{"compound": "a single Rh adatom at a B step (with a triangular microfacet) of Rh(111)", "method": "transition-state theory on RPBE with PBEsol's prefactor", "remark": "the same calculation in r2SCAN+rVV10 missed its lab check on barriers; only a scale, as the barrier is under 3 kT", "terrace diffusion hop rate per path at 400 °C [s⁻¹]": 1.1e+11}
{"compound": "single Ru adatom at a B step (with a triangular microfacet) of Ru(0001), with Ag in every third edge site", "method": "transition-state theory on RPBE with PBEsol's prefactor", "remark": "the same calculation in r2SCAN+rVV10 missed its lab check on barriers; the adatom is metastable, as it's lower once it enters or rearranges the surface; functionals disagree on its spin; the added element's arrangement is assumed", "terrace diffusion hop rate per path at 25 °C [s⁻¹]": 0.20, "terrace diffusion hop rate per path at 100 °C [s⁻¹]": 89, "terrace diffusion hop rate per path at 250 °C [s⁻¹]": 96000, "terrace diffusion hop rate per path at 400 °C [s⁻¹]": 4.6e+06}